Calculated properties

## rhombohedral Rb2TeCl3Br3 (space group R3m), +3% uniaxial strain along [11-20]
PBEsol results
energy relative to the unstrained cell: 1.147 meV/atom
uniaxial stress, positive in tension: 0.392 GPa
hole mass (harmonic mean over directions): 1.809 m_e